Simulation summary

1. single Fe adatom on freestanding monolayer graphene with a divacancy edged by 4 alternating N and O dopants, adsorbed state, relaxed: r2SCAN+rVV10 (remark: the spin state depends on the k-mesh) Hirshfeld moment of Fe 1.68 μB, net spin moment 2 μB
2. single Fe atom on suspended single-layer 1T-ZrS<sub>2</sub> with one V_S in the top face, transition state for permeation through the layer: r2SCAN+rVV10 (remark: the spin state depends on the k-mesh) Hirshfeld moment of Fe 2.55 μB, net spin moment 2 μB